According to transition-state theory on r²SCAN+rVV10, the reaction Si-H + CH3OH → Si-OCH3 + H2 of one molecule with one Si-H bond in hydrogenated amorphous silicon carbonitride (SiCN:H) with 39% H (modelled as Si36N22C28H54) (at one 1.49 Å bond picked for a low product, with the attacked Si bonded to 1 H, 1 N and 2 C, and the leaving H to 1 Si) (remark: not checked against measurements; the glass is a bond-switching model; no tunnelling or back reaction) has a common logarithm of the preexponential factor A in s⁻¹ (T = 25 °C, zero-point contribution included) of 13.9, a log₁₀ of the elementary-step rate constant in s⁻¹ once the molecule has reached the bond, at 400 °C of -0.1, a common logarithm of the rate per bond in s⁻¹ at sorption equilibrium with 1 bar of gas at 400 °C of -3.7, a common logarithm of the preexponential factor A in s⁻¹ (T = 400 °C, zero-point contribution included) of 12.9, a log₁₀ of the elementary-step rate constant in s⁻¹ once the molecule has reached the bond, at 900 °C of 5.1 and a common logarithm of the rate per bond in s⁻¹ at sorption equilibrium with 1 bar of gas at 900 °C of 0.2.
At the transition-state theory on r²SCAN+rVV10 level, the reaction Si-C + H2 → Si-H + H-C of one molecule with one Si-C bond in hydrogenated amorphous silicon carbide (SiC:H) with 42% H (modelled as Si40C44H60) (at one 1.89 Å bond picked as typical, with the attacked Si bonded to 4 C, and the leaving C to 2 H and 2 Si at angles of 105°, 107° and 115° to the bond) (remark: not checked against measurements; the glass is a bond-switching model; the highest of 2 saddles; no tunnelling or back reaction) shows a common logarithm of the preexponential factor A in s⁻¹ (T = 25 °C, zero-point contribution included) of 12.4, a log₁₀ of the elementary-step rate constant in s⁻¹ once the molecule has reached the bond, at 400 °C of -10.7, a common logarithm of the rate per bond in s⁻¹ at sorption equilibrium with 1 bar of gas at 400 °C of -15.6, a common logarithm of the preexponential factor A in s⁻¹ (T = 400 °C, zero-point contribution included) of 11.8, a log₁₀ of the elementary-step rate constant in s⁻¹ once the molecule has reached the bond, at 900 °C of -1.4 and a common logarithm of the rate per bond in s⁻¹ at sorption equilibrium with 1 bar of gas at 900 °C of -6.1.
At the transition-state theory on r²SCAN+rVV10 level, the reaction Si-O + H2O → Si-OH + H-O of one molecule with one Si-O bond in CaMgSi2O6 with an amorphous structure (at one 1.61 Å bond of the attacked SiO4 unit, selected for low transition-state energy, the leaving O bound to 1 Si and 3 Ca at 94°, 105° and 136° from the bond) (remark: not checked against measurements; a learned potential made the glass; other bonds change too; the highest of 2 saddles; includes the molecule's move from another atom, where it may react more easily; the attacked bond doesn't fully break; no tunnelling or back reaction) shows a common logarithm of the preexponential factor A in s⁻¹ (T = 25 °C, zero-point contribution included) of 12.5, a common logarithm of the preexponential factor A in s⁻¹ (T = 400 °C, zero-point contribution included) of 12.8 and a common logarithm of the preexponential factor A in s⁻¹ (T = 900 °C, zero-point contribution included) of 12.9.
According to transition-state theory on r²SCAN+rVV10, the reaction P-O + HF → P-F + H-O of one molecule with one P-O bond in PSG with a cation fraction P/(P + Si) of 1/9 (model Si32P4O74) (one representative 1.55 Å P–O bond in a 147° P–O–Si linkage, with 4 O ligands on the attacked P and 1 P and 1 Si on the leaving O) (remark: not checked against measurements; the glass is a bond-switching model; other bonds change too; the highest of 3 saddles; the H passes by way of another atom; a higher saddle may lie on the way; no tunnelling or back reaction) has a common logarithm of the preexponential factor A in s⁻¹ (T = 25 °C, zero-point contribution included) of 13.3, a log₁₀ of the elementary-step rate constant in s⁻¹ once the molecule has reached the bond, at 400 °C of 1.9, a common logarithm of the rate per bond in s⁻¹ at sorption equilibrium with 1 bar of gas at 400 °C of -1.0, a common logarithm of the preexponential factor A in s⁻¹ (T = 400 °C, zero-point contribution included) of 13.0, a log₁₀ of the elementary-step rate constant in s⁻¹ once the molecule has reached the bond, at 900 °C of 6.6 and a common logarithm of the rate per bond in s⁻¹ at sorption equilibrium with 1 bar of gas at 900 °C of 1.7.